[r2SCAN] alpha-alumina, C_O–C_O center, charge +2, C1 symmetry, atom: one of the defect's two C, with 1 C and 3 Al as neighbours: Einstein frequency along the stiffest axis (all other atoms fixed) = 1323 cm⁻¹, Einstein-oscillator wavenumber ν̃_E for one atom vibrating along its second-stiffest axis in an otherwise rigid lattice = 671 cm⁻¹, lowest vibrational wavenumber from the single-atom partial Hessian (all other atoms frozen) = 532 cm⁻¹
[r²SCAN + T-matrix and Boltzmann transport] germanium-I, point defect Y_Ge, 1E20 defects/cm3 of charge -1, Y relaxes away from the ideal site, phonon scattering by carriers not included (remark: this method missed its lab check on dopants that give free carriers; rough, as an atom is too loosely held to be harmonic): mean phonon-defect scattering rate at 0.5 THz (force-constant perturbation only) = 0.42 ns⁻¹, mean phonon-defect scattering rate at 1 THz (force-constant perturbation only) = 170 ns⁻¹, mean phonon-defect scattering rate at 1.5 THz (force-constant perturbation only) = 43 ns⁻¹, mean phonon-defect scattering rate at 2 THz (force-constant perturbation only) = 130 ns⁻¹, mean phonon-defect scattering rate at 3 THz (force-constant perturbation only) = 110 ns⁻¹, mean phonon-defect scattering rate at 4 THz (force-constant perturbation only) = 80 ns⁻¹
[harmonic transition-state theory on RPBE//rev-vdW-DF2] fragmentation of adsorbed W(CH₃)₂ into W(CH₃) and CH₃ adspecies on Si-terminated t-WSi₂(112) (remark: no saddle, as the path falls straight to the products): base-10 logarithm of the per-site reverse rate constant in s⁻¹ at 300 °C and unit coverages = 4.0
[rev-vdW-DF2//r²SCAN+rVV10] Cl-terminated α-cristobalite SiO₂(101) (4.9 Cl nm⁻²), etch step (*O)3SiCl + HF(g) + NH3(g) → (*O)3SiF + HCl(g) + NH3(g) (HF replacing Cl, with NH3 as the proton's relay), simulation box with 1.63 nm² in-plane area (remark: not checked against measurements): co-adsorption energy of the two reactant molecules (negative if bound) = -0.95 eV, overall reaction energy (isolated reactants to isolated products) = -0.48 eV
[LAK on r²SCAN geometries] amorphous In-Ga-Zn-O (In:Ga:Zn = 1:3:6), Zn atom (bonded to 4 O; 3.88 Å from the defect) at interstitial H (charge +1; as a hydroxyl; nearest metals Zn at 2.4 Å, Zn at 2.5 Å, Zn at 2.7 Å, Ga at 2.9 Å and In at 2.9 Å) (remark: such values missed their lab check; a learned potential made the glass): C_Q(⁶⁷Zn) = 17.5 MHz
[B2GP-PLYP-D3(BJ)//ωB97X-D3(BJ)] gas-phase SeF₆ fragmenting into SeF₅ and atomic fluorine (remark: not checked against measurements): bond dissociation energy at 0 K = 3.64 eV
[ωB97M-V//r²SCAN+rVV10] NF₃/m-HfO₂(1̄11), hydroxylated (terminal OH: 2.3 nm⁻², bridging OH: 2.3 nm⁻², H₂O: 2.3 nm⁻²), molecular adsorption, coverage 0.76 nm⁻² (remark: not checked against measurements; at best metastable, as a reacted form is lower in r2SCAN+rVV10): adsorption energy, defined as E(adsorbate/surface) − E(surface) − E(free adsorbate) = -0.44 eV
[HSE06] Ge DB (Si3≡Ge•) near the relaxed-Si₀.₇₅Ge₀.₂₅(001)/SiO₂ interface, 0.5 Å into the Si0.75Ge0.25 from interface 2, total charge +1, reaction: Ge-H + H in a bond of the channel → bare Ge + H2 (remark: one path at one site in one model; the reactants have a lower arrangement; this method missed its lab check): forward reaction barrier = 0.89 eV, energy change of the reaction (products minus reactants) = 0.11 eV
[LAK with a full core hole on r²SCAN geometries] a-InGaZnO₄ obtained at a quenching rate of 3 K ps⁻¹, O atom (of a hydroxyl; neighbours Zn at 1.96 Å (which has 4 O), In at 2.17 Å (6 O); H at 0.983 Å; 0.98 Å from the defect) at interstitial H (charge +1; as a hydroxyl; nearest metals Zn at 2.3 Å, Ga at 2.4 Å, In at 2.5 Å, In at 2.8 Å and Zn at 3.0 Å), 1 eV smearing, energy calibration from the experimental ZnO peak position (remark: such values missed their lab check; a learned potential made the glass; includes a lasting rearrangement of the glass): O K-edge absorption onset at a cross section of 0.25 Mb = 533.53 eV, O K-edge XAS centroid (528–548 eV) = 538.96 eV, energy of the 1st of 2 peaks in the oxygen K-edge X-ray absorption spectrum = 536.6 eV, hν at the 2nd of 2 O K-edge absorption maxima = 538.6 eV
[DD-PBE0 on HSE06 geometries] diamond cubic silicon (space group Fd3̄m), Ge_Si–Coᵢ center, charge +1, spin 1, about C2v symmetry, nucleus: Si with 3 Si at 2.35 Å and 1 Ge at 2.39 Å, 4.58 Å from the atom with the most spin, mean of 2 alike (remark: the isotropic part lacks core polarization): ²⁹Si a_iso = -3.54 MHz, ²⁹Si dipolar hyperfine coupling T (A∥ = a_iso + 2T) = -0.80 MHz
[ωB97M(2)//PBE0-D3(BJ)] gas-phase reaction SeH(OH) → Se + H2O (remark: not checked against measurements): reaction enthalpy at 298 K = 82.0 kJ/mol
[r²SCAN+rVV10] single Ir adatom at an A-type step on Ir(111) with Ta in every other edge site (remark: the added element's arrangement is assumed): ΔE(terrace → step foot) = -1.928 eV